compound & space group & theory & remark & result \\
\hline
RbAlSbH & R3m & AK13 & - & electron band mass 0.21 m_e \\
GePbSi₆ & Amm2, orthorhombic & HSE12s & doubtful: so small a gap may close between the k-points & calculated energy band gap 0.0 eV \\